| compound | symmetry | theory | Mn–Si nearest-neighbor distance [angstrom] | U–Si nearest-neighbor distance [angstrom] |
|---|---|---|---|---|
| U2Mn3Si5 | P4/mnc | r²SCAN | 2.40 | 2.88 |